Simulation summary

amorphous mixed oxide of indium, gallium and zinc in the atomic proportions 1:2:1, O atom (neighbours Ga at 1.89 Å (which has 4 O), Ga at 1.90 Å (4 O), Ga at 1.96 Å (3 O); 2.48 Å from the defect) at an O vacancy holding one H (charge 0; as H on metal; the missing O was bonded to 1 In, 1 Ga and 1 Zn; nearest metals Ga at 1.8 Å, Zn at 2.2 Å, In at 2.5 Å, Zn at 3.2 Å and Ga at 3.2 Å); DFT (r2SCAN) (remark: not checked against measurements; a learned potential made the glass; this form is never the stable one in HSE06); ¹⁷O isotropic hyperfine coupling constant: -112 MHz; principal ¹⁷O HFCC (smallest in magnitude): -101 MHz; principal ¹⁷O HFCC (middle in magnitude): -101 MHz; ¹⁷O hyperfine principal value (largest in magnitude): -135 MHz
amorphous mixed oxide of indium, gallium and zinc in the atomic proportions 1:1:2, O atom (neighbours Ga at 1.87 Å (which has 4 O), Zn at 1.98 Å (4 O), In at 2.12 Å (4 O), Zn at 2.20 Å (5 O); 3.85 Å from the defect) at an O vacancy holding one H (charge 0; as H on metal; the missing O was bonded to 2 In and 2 Zn; nearest metals In at 2.0 Å, Zn at 2.1 Å, In at 2.2 Å, Zn at 2.2 Å and Zn at 3.5 Å); HSE06 on r²SCAN geometries (remark: not checked against measurements; a learned potential made the glass; this form is never the stable one in HSE06); ¹⁷O isotropic hyperfine coupling constant: -61.6 MHz; principal ¹⁷O HFCC (smallest in magnitude): -50.9 MHz; principal ¹⁷O HFCC (middle in magnitude): -51.1 MHz; ¹⁷O hyperfine principal value (largest in magnitude): -83.0 MHz
amorphous mixed oxide of indium, gallium and zinc in the atomic proportions 1:3:6, O atom (neighbours Ga at 1.85 Å (which has 3 O), Zn at 1.96 Å (4 O), In at 2.14 Å (5 O); 3.1 Å from the defect) at an O vacancy holding one H (charge 0; as H on metal; the missing O was bonded to 1 Ga and 3 Zn; nearest metals Zn at 1.6 Å, Ga at 1.8 Å, Zn at 2.2 Å, Zn at 2.7 Å and Zn at 3.5 Å); LAK on r²SCAN geometries (remark: not checked against measurements; a learned potential made the glass; this form is never the stable one in HSE06); ¹⁷O isotropic hyperfine coupling constant: -76.0 MHz; principal ¹⁷O HFCC (smallest in magnitude): -62.0 MHz; principal ¹⁷O HFCC (middle in magnitude): -63.0 MHz; ¹⁷O hyperfine principal value (largest in magnitude): -104 MHz
amorphous In-Ga-Zn oxide (In:Ga:Zn = 2:1:1), O atom (neighbours Ga at 1.98 Å (which has 3 O), In at 2.17 Å (5 O), Zn at 2.17 Å (3 O), In at 2.21 Å (6 O); 2.8 Å from the defect) at an O vacancy with one H 3.4 Å away (charge 0; as H on metal; the missing O was bonded to 3 In and 1 Zn; the metals nearest to the vacant site are Ga at 1.7 Å, In at 1.8 Å, In at 2.3 Å, Zn at 2.9 Å and In at 3.6 Å); LAK on r²SCAN geometries (remark: not checked against measurements; a learned potential made the glass; this form is never the stable one in HSE06); ¹⁷O isotropic hyperfine coupling constant: -79.0 MHz; principal ¹⁷O HFCC (smallest in magnitude): -68.0 MHz; principal ¹⁷O HFCC (middle in magnitude): -68.0 MHz; ¹⁷O hyperfine principal value (largest in magnitude): -102 MHz
a-InGaZnO<sub>4</sub>, O atom (neighbours Ga at 1.81 Å (which has 3 O), Zn at 1.95 Å (4 O), In at 2.08 Å (6 O); 3.07 Å from the defect) at an O vacancy holding one H (charge 0; as H on metal; the missing O was bonded to 2 Ga and 1 Zn; nearest metals Ga at 1.7 Å, Ga at 1.8 Å, Zn at 2.0 Å, Zn at 3.8 Å and In at 3.8 Å); HSE06 on r²SCAN geometries (remark: not checked against measurements; a learned potential made the glass; it may ionize in a larger cell; this form is never the stable one in HSE06); ¹⁷O isotropic hyperfine coupling constant: -28.0 MHz; principal ¹⁷O HFCC (smallest in magnitude): -20.1 MHz; principal ¹⁷O HFCC (middle in magnitude): -20.4 MHz; ¹⁷O hyperfine principal value (largest in magnitude): -43.4 MHz
amorphous mixed oxide of indium, gallium and zinc in the atomic proportions 5:1:6, O atom (neighbours Ga at 1.87 Å (which has 3 O), Zn at 1.92 Å (4 O), Zn at 2.04 Å (5 O), In at 2.43 Å (6 O); 2.78 Å from the defect) at an O vacancy holding one H (charge 0; as H on metal; the missing O was bonded to 1 In, 1 Ga and 1 Zn; nearest metals Zn at 1.7 Å, Ga at 1.8 Å, In at 2.3 Å, Zn at 3.4 Å and Zn at 3.5 Å); DFT (r2SCAN) (remark: not checked against measurements; a learned potential made the glass; it may ionize in a larger cell; this form is never the stable one in HSE06); ¹⁷O isotropic hyperfine coupling constant: -35.1 MHz; principal ¹⁷O HFCC (smallest in magnitude): -24.2 MHz; principal ¹⁷O HFCC (middle in magnitude): -24.4 MHz; ¹⁷O hyperfine principal value (largest in magnitude): -56.7 MHz
amorphous Ga-Zn-O with Ga:Zn = 5:1, O atom (neighbours Ga at 1.88 Å (which has 5 O), Ga at 1.91 Å (3 O), Ga at 1.99 Å (6 O); 3.51 Å from the defect) at an O vacancy holding one H (charge 0; as H on metal; the missing O was bonded to 3 Ga; nearest metals Ga at 2.0 Å, Ga at 2.0 Å, Ga at 2.1 Å, Ga at 3.2 Å and Ga at 3.4 Å); LAK on r²SCAN geometries (remark: not checked against measurements; a learned potential made the glass; it may ionize in a larger cell; this form is never the stable one in HSE06); ¹⁷O isotropic hyperfine coupling constant: -104 MHz; principal ¹⁷O HFCC (smallest in magnitude): -95.0 MHz; principal ¹⁷O HFCC (middle in magnitude): -96.0 MHz; ¹⁷O hyperfine principal value (largest in magnitude): -121 MHz